At the PET-MAD-S 1.6 (machine-learned potential) level, Zr6Si2P [P-62m] shows an elastic tensor component C44 of 74.73 GPa, a Poisson's ratio (Hill) of 0.274, a longitudinal sound speed in the polycrystalline material of 5.675 km/s, a transverse elastic wave velocity in the polycrystal of 3.165 km/s and a Debye temperature Θ_D from the average sound velocity of 389.6 K.